With r2SCAN, we obtain for CoCr2SeS3 (Imm2) a m(Se) of -0.12 Bohr magnetons.
Calculations on selenium monosulfide (SeS) (#19) with r²SCAN+rVV10 shifted to the HSE06 gap yield a theoretical energy difference ΔE (absorption onset minus band gap) of 0.21 eV, a direct absorption onset at α = 10 μm⁻¹ of 2.84 eV, an optical absorption coefficient for vertical transitions at a wavelength of 589 nm of 0.00 per μm and an ideal solar cell efficiency η (thickness L = 0.5 μm, direct absorption) of 14.6 %.
Calculations on Na3WO4F (#62) with r2SCAN yield an E_coh with spin-orbit coupling of 5.01 eV atom⁻¹.
With HSE06, we obtain for Sr2BiTaO6 (P4mm) a theoretical bandgap of 3.0 eV.
Calculations on C14H12N4O3S (P21) with r²SCAN+rVV10 yield a V/N of 9 Å³/atom.
With r2SCAN, we obtain for AgAu2Zn (#44) a density of states at the Fermi level with spin-orbit coupling of 0.29 per eV per atom.
Calculations on SrSiAs2 (I-42d) with r²SCAN+rVV10 yield a Si 3p orbital occupancy per atom of 2.5, an As 4s orbital occupancy per atom of 1.6, an occupied As 4s band center relative to the valence band maximum of -10.98 eV, an As 4p orbital occupancy per atom of 4.1 and an occupied As 4p band center relative to the valence band maximum of -2.92 eV.
With r2SCAN, we obtain for V3Mo3Fe (#11) a V/N of 14 Å³/atom.